First-principles data

ScAuSrTe3 [Pnma], 197Au Mössbauer spectrum / r²SCAN+rVV10 / Au quadrupole splitting: 0.53 mm/s / zz component of the Au electric-field-gradient tensor in its principal axis system: 5.00 ×10²¹ V/m² / EFG asymmetry (Au): 0.12
IrHgBr6 [C2/m] / r²SCAN+rVV10 / abs(m_spin) on Ir (SOC): 0.04 μB
OsCs4H6 [Im-3m], 189Os Mössbauer spectrum / r²SCAN+rVV10 / electric quadrupole interaction parameter eQV_zz for osmium: -12.91 mm/s / zz component of the Os electric-field-gradient tensor in its principal axis system: -18.1 ×10²¹ V/m² / EFG asymmetry (Os): 0.03
CuIrRh3 [P-1], 193Ir Mössbauer spectrum / r²SCAN / Ir quadrupole splitting: 1.07 mm/s / zz component of the Ir electric-field-gradient tensor in its principal axis system: 6.81 ×10²¹ V/m² / EFG asymmetry (Ir): 0.32
Co3FeHf4 [I4/mmm] / r²SCAN + SOC / μ_orb of Hf (spins ∥ c): -0.020 μB / hafnium orbital moment m_orb for S ∥ a: -0.021 μB
HgMg3Te4 [P-43m] / r²SCAN+rVV10 / average linear thermal expansion coefficient at 1300 K: 5.5 ×10⁻⁶ K⁻¹
Ba6PdAs2 [C2/m] / r²SCAN+rVV10 / zz component of the As electric-field-gradient tensor in its principal axis system: 2.31 ×10²¹ V/m² / EFG asymmetry (As): 0.10 / abs(CQ) for As: 17.4 MHz / highest pure quadrupole resonance frequency of arsenic: 8.69 MHz
Ag2BaO2 [I41/amd], F_O, in equilibrium with the host's decomposition products / r²SCAN with HSE06 band edges / formation energy in the +1 charge state with the Fermi level at the valence band maximum: 0.56 eV
rhombohedral lanthanum aluminum oxide, V_Al-V_O pair / HSE (remark: the host may rearrange around v_Al–v_O(+3); a level of v_Al–v_O may be missing; shallow levels aren't counted) / most positive stable charge state: 3 e
InRuLa3 [P-1], 99Ru Mössbauer spectrum / r²SCAN / zz component of the Ru electric-field-gradient tensor in its principal axis system: -18.4 ×10²¹ V/m²
tantalum iridium tetratelluride (TaIrTe4) [Cm], 193Ir Mössbauer spectrum / r²SCAN+rVV10 / Ir quadrupole splitting: 2.10 mm/s / zz component of the Ir electric-field-gradient tensor in its principal axis system: 13.4 ×10²¹ V/m² / EFG asymmetry (Ir): 0.27
lead monoxide (PbO) [Pnma] / r²SCAN + SOC / σ/τ at zero doping and T = 900 K: 5.3e-05 ×10¹⁸ per Ω m s
KC3O4N3 [C2/m], Cl on O's site, site 8j at 0.19 0.25 0.69 / DD-RSH-CAM / trap level Et − Ev (+/0): 0.87 eV / trap depth Ec − Et (+/0): 1.76 eV / trap level Et − Ev (0/-): 2.60 eV / trap depth Ec − Et (0/-): 0.03 eV
clinoenstatite-type magnesium metagermanate, V_Ge^0, Ge-rich chemical potentials / r²SCAN / formation energy without structural relaxation: 12.01 eV / total magnetic moment change ΔM: 2 μB
LiBa3RuIrO9 [P63mc] / r²SCAN / zz component of the Ir electric-field-gradient tensor in its principal axis system: -1.08 ×10²¹ V/m² / EFG asymmetry (Ir): 0.00 / abs(CQ) for Ir: 21.3 MHz / highest pure quadrupole resonance frequency of iridium: 10.6 MHz
t-lanthanum orthovanadate, vanadium self-interstitial / DD-RSH-CAM / trap level Et − Ev (5+/4+): 0.06 eV / trap depth Ec − Et (5+/4+): 6.19 eV